At the PBEsol level, monoclinic Sr2MgB2S6 (#12) shows a shortest distance between two atoms of 1.796 Å.
At the PBEsol level, the (001) surface of rock-salt KCl (Fm-3m) (12.5 Å film) (remark: doubtful) shows a shortest distance between two atoms of 3.092 Å.
At the r²SCAN level, Pd2Au3Ag (C2/m) shows a shortest distance between two atoms of 2.843 Å.
According to PBEsol, monoclinic InTl2GaSe4 (#10) has a shortest distance between two atoms of 2.642 Å.
According to PBEsol, monoclinic Hf3Zr2TiN6 (#12) has a shortest distance between two atoms of 2.191 Å.
At the PBEsol level, monoclinic MgAl4 (#12) shows a shortest distance between two atoms of 2.848 Å.
According to PBE, monoclinic Au4N3F3 (#5) has a shortest distance between two atoms of 1.984 Å.
At the PBEsol level, monoclinic FePd2Ni4 (#12) shows a shortest distance between two atoms of 2.425 Å.
According to PBEsol, monoclinic NaNiSe2 (#15) has a shortest distance between two atoms of 2.278 Å.
According to PBE, the (100) surface of Hg5Se2Te3 (C2) (5.1 Å film) has a shortest distance between two atoms of 2.479 Å.
According to PBE, monoclinic SnGeSb2Te5 (#8) has a shortest distance between two atoms of 2.768 Å.
According to PBEsol, monoclinic Cr3Se4 (#12) has a shortest distance between two atoms of 2.464 Å.